formula & symmetry & system & theory & remark & result \\
\hline
unsupported (011) nanosheet comprising 8 cationic layers of orthorhombic Pca21-HfO$_2$ & - & polarized along c, with F⁻ adsorbates on the positive surface and fluorine substituted for oxygen on the negative, each at a coverage of 2 per 37 Å² & one-shot HSE06 on r2SCAN+rVV10 orbitals and geometries & not checked against measurements; the bare film is only metastable; it may have no barrier to the lower form; only metastable & ionisation energy change ΔIE from the bare film (bulk band-edge reference, two-face average) -0.24 eV \\
Al7 N8 Sc1 & Cm & Re atom occupying an Al lattice site, ordered compound, not a random alloy, Wyckoff site 2a, 4 × N at d$_{avg}$ = 1.91 Å & hybrid DFT (HSE06) & spin-orbit coupling matters here, and is left out; less sure for a partly filled d or f shell; the host's gap may be too narrow & charge-state transition level (3+/2+) referenced to the VBM 0.94 eV; charge-state transition level (3+/2+) under the CBM 4.40 eV; charge-state transition level (2+/+) referenced to the VBM 2.29 eV; charge-state transition level (2+/+) under the CBM 3.05 eV; charge-state transition level (+/0) referenced to the VBM 3.36 eV; charge-state transition level (+/0) under the CBM 1.98 eV \\
α-cristobalite SiO$_2$(101) surface with 4.9 Si-H groups per nm² & - & etch step (*O)3SiH + H2O(g) → (*O)2SiH(OH) + *OH (H2O breaking the Si-O back bond), 1.63 nm² supercell & r2SCAN+rVV10 & - & zero-point contribution to the activation barrier measured from the adsorbed reactant -0.07 eV; ΔZPE (separated reactants → TS) -0.01 eV; ΔZPE_ads (before reaction) 0.07 eV; zero-point term in the energy of reaction, referenced to the separated reactants 0.08 eV \\
amorphous Ga-Zn oxide (Ga:Zn = 2:1) & - & O atom (bonded to 3 Ga; 3.73 Å from the defect) at an O vacancy holding one H (charge +1; as H on metal; the missing O was bonded to 2 Ga and 1 Zn; nearest metals Zn at 1.7 Å, Ga at 1.8 Å, Ga at 3.1 Å, Ga at 3.3 Å and Ga at 3.3 Å) & DFT (r2SCAN) & such values missed their lab check; a learned potential made the glass & ¹⁷O quadrupolar coupling constant C_Q 4.03 MHz; quadrupole asymmetry parameter η 0.17 \\
amorphous In-Zn-O with In:Zn = 2:1 & - & In atom (bonded to 6 O; 3.33 Å from the defect) at an O vacancy (charge +2; the missing O was bonded to 4 In; nearest metals In at 2.1 Å, In at 2.3 Å, In at 2.5 Å, In at 2.6 Å and In at 3.3 Å) & LAK on r2SCAN geometries & such values missed their lab check, which had only other elements; a learned potential made the glass & ¹¹⁵In nuclear quadrupole coupling constant (C_Q) 206 MHz \\
gas-phase ion-pair formation e⁻ + YCl3(SMe2) → YCl3⁻ + Me2S⁺ + e⁻ & - & - & CCSD(T)//ωB97X-D3(BJ) & not checked against measurements & thermochemical threshold E$_{th}$(0 K) 8.38 eV \\
wurtzite AlN & - & P atom occupying an Al lattice site, μ$_{tot}$(q = -1) = 1 μB, μ$_{tot}$(q = -2) = 0 μB & hybrid DFT (HSE06) & one charge is never the lowest (negative U) & ΔQ (-1/-2) 1.53 amu^½ Å; maximum atomic displacement between charge states -1 and -2 0.22 Å \\
Br-modified (100) Si (2×1 reconstruction, starting termination of one H per dimer atom, 3.4 Br-for-H substitutions per nm²) & - & recoil ejection of SiBr from the surface, 1.18 nm² cell, 0 K, one simulation of a 19.03 eV kick along the outward normal to the whole SiBr unit, which is anchored by 3 Si-Si bonds and whose Si sits 2.07 Å below the top atom & r2SCAN molecular dynamics & - & maximum restoring force on SiBr 4.58 eV/Å; vertical displacement of SiBr at maximum force 1.21 Å; ejection angle from the surface normal as the SiBr clears the surface 9 deg; translational kinetic energy of SiBr parallel to the surface at the moment of escape 0.21 eV; internal kinetic energy of SiBr at the moment of escape 0.01 eV; slab KE as the SiBr fragment clears the surface 0.65 eV \\
ZrN & Fm-3m & Fe migration by the vacancy mechanism, on N's site, paired with a vacancy of N & DFT (r2SCAN) & - & QTAIM charge of Fe in the ground-state configuration -1.84 e; μ(Fe) in the lowest-energy state 0 μ_B; ground-state relaxation volume 10.5 Å³; minimum Fe-Zr distance in the ground state 2.33 Å \\
WO$_2$Cl$_2$(ads) on Si-terminated t-WSi$_2$(112) (I precoverage = 5.6 nm⁻²) & - & 1.24 nm² surface supercell & rev-vdW-DF2 & may include a further rebuilding of the surface; a rough estimate, and no saddle; the path's top lies elsewhere & penetration barrier through the adlayer, relative to the gas-phase molecule 0.56 eV \\
Si2 Ti1 & P6$_2$22 & C40 crystal, shear plane (11$\bar{2}$1), shear direction [$\bar{1}$2$\bar{1}$$\bar{3}$], cell otherwise free to relax & RPBE & the same calculation in r2SCAN missed its lab check & ideal shear strength (ISS) taken as the first peak in true stress 14.5 GPa \\
layered hexagonal (held flat) ZnO with Co on 16.7% of the cation sites & - & stress-free, one quasi-random Zn40Co8O48 cell & DFT (r2SCAN) & the same calculation in HSE06 missed its lab check; a structure has almost no gap, so the k-mesh may be too coarse & calculated E$_g$ (counting any defect levels) 0.17 eV \\
cubic InP & F$\bar{4}$3m & defect pair of a Be atom occupying an In lattice site and a P-on-In antisite, charge 0, Cs symmetry, local vibrational mode: the 6th highest of 13 found about its light atoms, mostly of atoms other than the defect's Be and P, in a phonon gap & DFT (r2SCAN) & further local modes may be missing & fraction of the mode's kinetic energy on one P atom 2.28 Å from the defect P (larger fraction of 2 such atoms) 0.29; fraction of the mode's kinetic energy on a P atom 2.28 Å from the defect P (smaller fraction of 2 such atoms) 0.27; kinetic energy fraction of the mode localized on a P neighbor at 2.27 Å from the defect Be 0.06; fractional contribution to the mode kinetic energy from one P neighbor 2.31 Å from the defect's P 0.04; fraction of the mode's kinetic energy on a P atom 2.24 Å from the defect's Be atom (larger fraction of 2 such atoms) 0.04; lower of the kinetic energy distribution (KED) fractions for the 2 phosphorus atoms 2.24 Å from the defect's beryllium 0.03 \\
5-layer MoS$_2$ with AbA BcB AbA BaB CbC stacking & - & stacking sequence read from the bottom up, capital letters denote anions & optB86b-vdW & not checked against measurements; this method probably binds layers somewhat too strongly & interlayer binding energy per unit area per interface 25.26 meV/Å² \\
wet-etch reaction in which aqueous HF$_2$⁻ breaks the Ge-Ge bond of germanium modeled as a Ge(GeH$_3$)(OH)$_2$-GeH$_3$ cluster & - & 6 additional explicit H₂O, etchant at 1 mol L⁻¹, associative reaction path & r2SCAN-D4/SMD//B3LYP-D4 & this method missed its lab check; ωB97M-V's barriers for Ge and SiGe are far above those from measured etch rates & largest free energy barrier at 25 °C measured from the reactants or any preceding minimum 114.9 kJ mol⁻¹; log10 of the Eyring rate constant per bond (s⁻¹) at 25 °C and 1 M etchant -7.3 \\
bare Au(111) & - & ordered monolayer of the thiol C6H5F9S (R-SH → RS* + ½ H2, R = 1H,1H,2H,2H-perfluorohexyl) & BEEF-vdW on rev-vdW-DF2 geometries & this kind of calculation missed its lab check; without the metal adatoms that real thiolates bind; without the herringbone reconstruction & most favourable monolayer density in terms of energy per molecule (of 2.29, 2.75 and 3.43) 3.43 molecules/nm² \\
reaction Ni(CO)* → Ni* + CO* on Ni-terminated δ-Ni2Si(100) (axes b < a < c) precovered with 15.3 Si per nm² & - & 1.05 nm² surface supercell & harmonic transition-state theory on RPBE//rev-vdW-DF2 & the barrier may be far too high, as the path may not begin at the reactant's lowest pose & log10 of the forward rate constant in s⁻¹ at 200 °C 0.1; log10 of the forward rate constant in s⁻¹ at 300 °C 2.2; log10 of the forward rate constant in s⁻¹ at 400 °C 3.6 \\
amorphous In-Ga-Zn-O (In:Ga:Zn = 4:2:3) & - & Ga atom (neighbours O at 1.84, 1.86 and 1.89 Å; H at 1.52 Å; nearest metal In at 3.05 Å; 1.52 Å from the defect) at an O vacancy with one H 2.2 Å away (charge -1; as H on metal; the missing O was bonded to 2 In and 2 Ga; the metals nearest to the vacant site are In at 1.5 Å, Zn at 1.7 Å, In at 2.3 Å, Ga at 2.8 Å and Ga at 3.7 Å) & HSE06 ΔSCF on r2SCAN geometries & not checked against measurements; a learned potential made the glass; metals trap two of the electrons, and in HSE06 such forms are almost never as stable as charge +1; without the cell's charged background, about 0.2 eV higher per unit of positive charge & Ga 2p binding energy relative to the average for gallium in the defect-free film -0.10 eV \\
Li-Ta co-doped wurtzite AlN with 12.5% Li and 12.5% Ta on the cation sites & - & σ = 0, Al$_{36}$Li$_6$Ta$_6$N$_{48}$ SQS (one configuration), homogeneous P reversal, wurtzite → h-BN-like → inverted wurtzite & DFT (LDA) & the same calculation in r2SCAN+rVV10 missed its lab check; real films switch at far lower fields & intrinsic coercive field for forward switching, from the steepest slope of the energy path 12.5 MV/cm; E$_c$ (intrinsic, max. path slope, backward) 17.4 MV/cm \\
wurtzite GaN & - & defect pair of an As atom occupying a N lattice site and a Ca atom occupying a Ga lattice site, charge +2, spin 1/2, about C1 symmetry, nucleus: Ca with 6 N at 2.17 to 2.65 Å and 2 Ga at 2.55 to 2.66 Å, part of the defect, 2.76 Å from the atom with the most spin & hybrid DFT (HSE06) & the isotropic part lacks core polarization & Ca-43 hyperfine principal value with the smallest modulus -3.80 MHz; Ca-43 hyperfine principal value with the intermediate modulus -4.40 MHz; largest-magnitude principal value of the ⁴³Ca hyperfine tensor -4.83 MHz \\
ZrO$_2$:(Al,H) in the polar Pca2₁ phase, 3.12% cation-site Al and 1.56% anion-site H & - & zero pressure, single Zr$_{31}$AlO$_{63}$H SQS realization, uniform (no nucleation or domain walls) switching via Pbcm with through-plane O displacement past the cations & DFT-PBEsol & not checked against measurements & transition-state energy for polarization switching, relative to the initial polar state 131.6 meV per formula unit; energy of the switched state referenced to the as-built state, dopants staying on the same sites 15.8 meV per formula unit; switched charge density along c divided by two (P$_s$) 69.1 μC/cm² \\
elementary step Al(CH$_3$CH(CH$_2$)CH$_3$)3Br(ads) → Al(CH$_3$CH(CH$_2$)CH$_3$)3(ads) + Br(ads) on ZrAl$_3$(110) (D0₂₃ structure, Al termination) & - & - & RPBE//rev-vdW-DF2 & no saddle was found on the path; a reactant or product has no intact minimum & E$_{max}$(proposed path) − E(adsorbed reactant) 0.07 eV \\
reaction Ti(N(CH3)2)2Cl2* → Ti(N(CH3)2)2Cl* + Cl* on Al-terminated γ-TiAl(110) precovered with 5.8 C2H5 per nm² & - & 1.37 nm² surface supercell & harmonic transition-state theory on rev-vdW-DF2 & this method missed its lab check on clean surfaces' barriers; the surface itself rearranges; the barrier may be too high, as the path starts above the reactants' lowest state; the program warned about an electronic state; the layer rearranges into a higher form than its reference, and a lower one may exist; may include a further rebuilding of the surface; may be too fast, as any rise to the separated fragments isn't counted & log10 of the forward rate constant in s⁻¹ at 200 °C -1.9; log10 of the forward rate constant in s⁻¹ at 300 °C 0.4; log10 of the forward rate constant in s⁻¹ at 400 °C 2.0 \\
SiF3N(CH3)2 adsorbed on Ni/Si-terminated NiSi(010) (axes b < a < c) & - & - & optB88-vdW//rev-vdW-DF2 & the same calculation in rev-vdW-DF2 missed its lab check & E$_{ads}$ (negative if bound) -0.62 eV; formation energy with gas-phase CH$_4$, NH$_3$, SiH$_4$, HF and H$_2$ molecules as reference -3.40 eV \\